Calculated properties

Au3Ag2 (110) surface (#139), 6.1 Å film by DFT-r2SCAN (remark: doubtful) → electronic DOS in a window of about ±0.2 eV centered on the Fermi energy 0.274 states/eV per atom
IrCo2Ag (11-20) surface (#166), 4.0 Å film by DFT-PBEsol → calculated energy gap 0.00 eV
Fe4SiGe3 (#229) by DFT-r2SCAN → V/N 11.3 Å³/atom
PbC2N2S2 (#15), neutral N vacancy (V_N), 28-atom cell by DD-RSH-CAM → calculated maximum bandgap in the neighbourhood of the Fermi energy 2.075 eV, calculated energy separation between the highest filled and lowest empty states 2.075 eV, total magnetization of the cell 1 μ_B, maximum site-projected spin moment 0.177 μ_B
Ta4Ru (I4/m), (100) surface, 7.2 Å film by DFT-HSE06 (remark: doubtful: it includes the strain energy of another functional's geometry) → surface formation energy 3.03 J/m2
HfZrSe3Te (#164), As replacing Se (As_Se) (site 1 of 3), 1 in 18 by rVV10 → electronic DOS in a window of about ±0.4 eV centered on the Fermi energy 0.246 states/eV per atom
Zr2GaC (R3m) by r2SCAN+SOC (remark: doubtful: it includes the strain energy of another functional's geometry) → ΔEf -0.83 eV atom⁻¹
ZrTiTe4 (#10), neutral antisite Te on the Ti sublattice (Te_Ti), 24-atom cell by HSE06+D3(BJ) → electronic DOS in a window of about ±0.4 eV centered on the Fermi energy 0.241 states/eV per atom
Ti5NiGa4 (110) surface (#123), 5.9 Å film by MACE-MPA-0 (machine-learned potential) → surface formation energy 1.56 J/m2
SrZrPI (11-20) surface (#160), 4.0 Å film by PET-OMat-S (machine-learned potential) → surface formation energy 0.59 J/m2
Cs2KRbSe6 (Cm) by DFT-HSE06 → crystallographic density Dx 3.908 g/cm³, mean nearest-neighbour distance 2.822 Å, unit cell dimension a 10.93 Å, unit-cell edge length b 8.130 Å, cell parameter along the c axis 8.265 Å, lattice angle β of the conventional cell 90.21 °
Ag3AuAl4S2Te6 (#1) by HSE12 → calculated energy gap 2.07 eV
KTO (#221), neutral native O interstitial (O_i), 40-atom cell, from the pure elements by DFT-r2SCAN (remark: doubtful: it includes the strain energy of another functional's geometry) → E_f 2.13 eV
HfMn4Al (#216), neutral Hf vacancy (V_Hf), 24-atom cell, from the pure elements by mBEEF (remark: doubtful: it includes the strain energy of another functional's geometry) → E_f 4.36 eV
SrPtSn3 (#42) by DFT (LDA) → electronic DOS in a window of about ±0.4 eV centered on the Fermi energy 0.335 states/eV per atom
MgLaNi2Ga2 (P-3m1), neutral Ga vacancy, 24-atom cell by DFT-r2SCAN → mean outward NN displacement Δr around the defect 0.256 Å, largest atomic shift in the host crystal 0.566 Å